Simulation summary

According to vdW-DF3-opt2, Mg8Sb3AsN2 (No. 38) (remark: doubtful: it includes the strain energy of another functional's geometry) has an alloy formation enthalpy from the I4/mmm parent compounds Mg4Sb2N and Mg4As2N of 10.05 meV/atom.

According to HSEsol, a (100) slab of LaSeO3F (No. 2) (9.2 Å thick layer) (remark: doubtful: it includes the strain energy of another functional's geometry) has a surface energy σ of 0.39 J/m^2.

At the r²SCAN level, a (100) slab of LaZnAs2 (No. 129) (8.1 Å thick layer) shows a surface energy σ of 0.57 J/m^2.

At the r²SCAN level, a neutral Rb-site vacancy in Rb2AgBr3Cl (No. 38) (28 atoms per supercell, pure elements as reference) shows a formation energy E_f of 4.36 eV.

At the r²SCAN level, ordered Sr0.5Ca0.5ZrO3 (No. 31) shows an electron band mass of 0.84 mₑ.

According to MACE-MPA-0 (machine-learned potential), Cu3NiAl6 (No. 38) (remark: doubtful: the cell and its end members may not have kept one structure) has an alloy formation enthalpy from the I4/mmm parent compounds Ni2Al3 and Cu2Al3 of -2.023 meV/atom.

According to OFR2, Cu3PtCo4O8 (No. 166) (remark: doubtful) has a N(E) within ~0.4 eV of EF of 0.293 states/eV per atom.

According to HSE, a (010) slab of Cd3SSe2 (No. 9) (19.1 Å thick layer) has a surface energy σ of 0.36 J/m^2.

At the GGA-PBEsol level, a (110) slab of ordered CdSe0.5Te0.5 (No. 122) (6.7 Å thick layer) shows an ionization potential of 5.42 eV.

According to SevenNet-0+D3(BJ) (machine-learned potential), a neutral Pt self-interstitial in HfTiPtS6 (No. 156) (36 atoms per supercell, pure elements as reference) has a formation energy E_f of 0.13 eV.

According to PBEsol+DMFT, MgFe2 (No. 194) has a largest persistent d-electron local moment in the paramagnet of 1.746 Bohr magnetons, a maximum equal-time d-shell moment of 2.318 Bohr magnetons and a quasi-particle mass in units of the bare band mass of 4.049.

According to SevenNet-0 (machine-learned potential), CoNi11Zn4C2 (No. 69) has a bulk modulus B0 of 186 GPa.

At the HISS level, a (11-20) slab of AgMnSe2 (No. 160) (7.3 Å thick layer) (remark: not the ground state) shows a largest atomic spin magnetic moment of 4.287 Bohr magnetons.

According to DFT-LDA, the (100) surface of Mg5Sb (Cmmm) (4.4 Å film) has a work function Φ of 3.54 eV.

At the r2SCAN+SOC level, a substitutional Sn impurity at the Al site in MoSi2-type Au2Al (1 out of 16) shows a ΔE_sub of 1.38 eV.

According to HSE06+D3, GaBNP (No. 12) has a calculated band gap of 2.09 eV.